When Zn-site Bi (Bi_Zn) in wurtzite ZnO (space group P6_3mc) is calculated with DFT-r2SCAN, the Bader charge on Bi for defect charge state q = +1 is 1.85 e. We ran DFT-r2SCAN on Ga-site Bi (Bi_Ga) in ZnInGaO4 (space group R3m) and found that its Bader charge on Bi for defect charge state q = +2 is 2.53 e, its Bader charge on Bi for defect charge state q = +1 is 2.19 e and its Bader charge on Bi for defect charge state q = 0 is 1.95 e. We ran DFT-r2SCAN on substitutional Bi (Bi_Si) in c-Si (remark: may be far off, from a poor partition) and found that its Bader charge on Bi for defect charge state q = +1 is -0.23 e. We ran DFT-r2SCAN on Zn-site Bi (Bi_Zn) in Zn2SnO4 (space group P4_122) (at the 4c position, 4 × O at ⟨d⟩ = 1.99 Å) and found that its Bader charge on Bi for defect charge state q = +3 is 2.31 e, its Bader charge on Bi for defect charge state q = +2 is 2.14 e and its Bader charge on Bi for defect charge state q = +1 is 1.98 e. We ran DFT-r2SCAN on Zr-site Bi (Bi_Zr) in monoclinic ZrO2 and found that its Bader charge on Bi for defect charge state q = +1 is 2.65 e and its Bader charge on Bi for defect charge state q = -1 is 2.04 e. When In-site Bi (Bi_In) in ZB InP is calculated with r²SCAN+rVV10, the Bader charge on Bi for defect charge state q = +2 is 0.82 e, the Bader charge on Bi for defect charge state q = +1 is 0.83 e and the Bader charge on Bi for defect charge state q = 0 is 0.85 e. We ran DFT-r2SCAN on substitutional Bi (Bi_C) in C (space group Fd-3m) and found that its Bader charge on Bi for defect charge state q = +1 is 1.69 e, its Bader charge on Bi for defect charge state q = 0 is 1.53 e and its Bader charge on Bi for defect charge state q = -1 is 1.40 e.